Task: estimate the PET-OMat-S (machine-learned potential) result for YSnN2 (R-3m).
Answer: Voigt–Reuss–Hill shear modulus 60.54 GPa, isotropic Young's modulus in the Voigt–Reuss–Hill (VRH) scheme 158.1 GPa, C11 230.9 GPa, C12 80.04 GPa, C13 89.53 GPa and C33 239.4 GPa